Calculations on Ca10Ge6F [I-42m] with r2SCAN meta-GGA yield a shear modulus of 26.5 GPa, a Young's modulus of 66.3 GPa, a Poisson ratio of 0.25, a density of 3.28 g/cm³, a hydrostatic bulk modulus of 44.2 GPa and a universal anisotropy index of 1.1.